formula	system	functional	remark	result
a-InGaZnO₄ (cooling rate 270 K/ps)	Ga atom (bonded to 4 O; 2.56 Å from the defect) at an O vacancy holding one H (charge +1; as H on metal; the missing O was bonded to 2 In and 2 Ga; nearest metals Ga at 1.9 Å, In at 2.2 Å, Ga at 2.6 Å, In at 2.8 Å and In at 3.5 Å)	DFT (r2SCAN)	such values missed their lab check; a learned potential made the glass	C_Q (e²qQ/h) of ⁷¹Ga 31.3 MHz; quadrupole asymmetry parameter η 0.36
a-In–Ga–Zn–O with cation ratio In:Ga:Zn = 1:3:2	Ga atom (bonded to 4 O; 3.49 Å from the defect) at interstitial H (charge -1; as H on metal; nearest metals Zn at 1.7 Å, In at 1.8 Å, Ga at 2.8 Å, In at 3.2 Å and Zn at 3.2 Å)	DFT (r2SCAN)	such values missed their lab check; a learned potential made the glass; the structure isn't a minimum in HSE06; usually not the lowest form at this charge	C_Q (e²qQ/h) of ⁷¹Ga 19.6 MHz; quadrupole asymmetry parameter η 0.81
a-In–Ga–Zn–O with cation ratio In:Ga:Zn = 1:1:4	Ga atom (bonded to 4 O; 3.23 Å from the defect) at an O vacancy holding one H (charge -1; as H on metal; the missing O was bonded to 1 In, 1 Ga and 2 Zn; nearest metals Zn at 1.6 Å, In at 1.6 Å, Zn at 2.1 Å, Zn at 2.4 Å and Ga at 2.9 Å)	HSE06 on r2SCAN geometries	such values missed their lab check; a learned potential made the glass; it may ionize in a larger cell; metals trap two of the electrons, and in HSE06 such forms are almost never as stable as charge +1	C_Q (e²qQ/h) of ⁷¹Ga -8.2 MHz
a-In–Ga–Zn–O with cation ratio In:Ga:Zn = 2:2:1	Ga atom (bonded to 4 O; 3.35 Å from the defect) at interstitial H (charge -1; as a hydroxyl; nearest metals Ga at 2.7 Å, Zn at 2.7 Å, In at 2.9 Å, In at 2.9 Å and In at 3.1 Å)	DFT (r2SCAN)	such values missed their lab check; a learned potential made the glass; metals trap two of the electrons, and in HSE06 such forms are almost never as stable as charge +1	C_Q (e²qQ/h) of ⁷¹Ga -13.7 MHz; quadrupole asymmetry parameter η 0.47
a-In–Ga–Zn–O with cation ratio In:Ga:Zn = 3:1:2	Ga atom (with a share of the trapped electrons; neighbours O at 1.88, 1.89 and 1.94 Å; nearest metal Zn at 2.75 Å; 1.46 Å from the defect) at an O vacancy (charge 0; the missing O was bonded to 2 In, 1 Ga and 1 Zn; nearest metals Ga at 1.5 Å, In at 1.9 Å, Zn at 2.0 Å, In at 2.6 Å and Ga at 3.0 Å)	HSE06 on r2SCAN geometries	such values missed their lab check; a learned potential made the glass	C_Q (e²qQ/h) of ⁷¹Ga 11.6 MHz; quadrupole asymmetry parameter η 0.78
amorphous indium-gallium oxide (1:5 In:Ga)	Ga atom (bonded to 4 O; 2.97 Å from the defect) at interstitial H (charge -1; as a hydroxyl; nearest metals Ga at 2.4 Å, Ga at 2.4 Å, In at 2.5 Å, In at 2.6 Å and Ga at 3.0 Å)	LAK on r2SCAN geometries	such values missed their lab check; a learned potential made the glass; metals trap two of the electrons, and in HSE06 such forms are almost never as stable as charge +1	C_Q (e²qQ/h) of ⁷¹Ga 9.7 MHz
amorphous gallium-zinc oxide (2:1 Ga:Zn)	Ga atom (bonded to 4 O; 3.29 Å from the defect) at an O vacancy holding one H (charge -1; as H on metal; the missing O was bonded to 3 Ga; nearest metals Ga at 1.4 Å, Ga at 1.6 Å, Ga at 2.2 Å, Ga at 3.4 Å and Zn at 3.4 Å)	HSE06 on r2SCAN geometries	such values missed their lab check; a learned potential made the glass; metals trap two of the electrons, and in HSE06 such forms are almost never as stable as charge +1	C_Q (e²qQ/h) of ⁷¹Ga -12.7 MHz
a-In–Ga–Zn–O with cation ratio In:Ga:Zn = 1:4:1	Ga atom (bonded to 4 O at 1.83 to 1.87 Å) (the 2nd highest in coupling of 4 such), defect-free, quenched sample 1	HSE06 on r2SCAN geometries	such values missed their lab check; a learned potential made the glass	C_Q (e²qQ/h) of ⁷¹Ga 8.6 MHz
amorphous-phase Ga₂O₃	Ga atom (bonded to 4 O at 1.83 to 1.89 Å) (the higher in coupling of 2 such), defect-free, quenched sample 3	LAK on r2SCAN geometries	such values missed their lab check; a learned potential made the glass	C_Q (e²qQ/h) of ⁷¹Ga -11.8 MHz
amorphous indium-gallium oxide (1:2 In:Ga)	Ga atom (bonded to 4 O; 2.29 Å from the defect) at interstitial H (charge +1; as a hydroxyl; nearest metals Ga at 2.3 Å, In at 2.5 Å, Ga at 2.7 Å, Ga at 2.8 Å and In at 3.1 Å)	HSE06 on r2SCAN geometries	such values missed their lab check; a learned potential made the glass	C_Q (e²qQ/h) of ⁷¹Ga -9.5 MHz
a-In–Ga–Zn–O with cation ratio In:Ga:Zn = 2:3:1	Ga atom (with a share of the trapped electrons; neighbours O at 1.89, 1.93 and 1.98 Å; nearest metal Ga at 2.59 Å; 1.46 Å from the defect) at an O vacancy (charge 0; the missing O was bonded to 1 In and 2 Ga; nearest metals Ga at 1.5 Å, Ga at 1.5 Å, In at 2.3 Å, Ga at 2.7 Å and Ga at 3.5 Å)	DFT (r2SCAN)	such values missed their lab check; a learned potential made the glass	C_Q (e²qQ/h) of ⁷¹Ga -20.3 MHz; quadrupole asymmetry parameter η 0.41
amorphous In-Ga oxide (In:Ga = 1:1)	Ga atom (bonded to 4 O; 2.87 Å from the defect) at interstitial H (charge +1; as a hydroxyl; nearest metals Ga at 2.4 Å, In at 2.6 Å, Ga at 2.9 Å, In at 3.0 Å and In at 3.2 Å)	DFT (r2SCAN)	such values missed their lab check; a learned potential made the glass	C_Q (e²qQ/h) of ⁷¹Ga 11.9 MHz; quadrupole asymmetry parameter η 0.35
a-In–Ga–Zn–O with cation ratio In:Ga:Zn = 2:1:2	Ga atom (with a share of the trapped electrons; neighbours O at 1.84, 1.85, 1.86 and 1.89 Å; nearest metal Ga at 2.96 Å; 2.4 Å from the defect) at an O vacancy (charge 0; the missing O was bonded to 1 In, 1 Ga and 1 Zn; nearest metals Zn at 1.7 Å, In at 1.8 Å, Ga at 2.4 Å, Zn at 2.9 Å and In at 3.2 Å)	HSE06 on r2SCAN geometries	such values missed their lab check; a learned potential made the glass	C_Q (e²qQ/h) of ⁷¹Ga 35.5 MHz; quadrupole asymmetry parameter η 0.33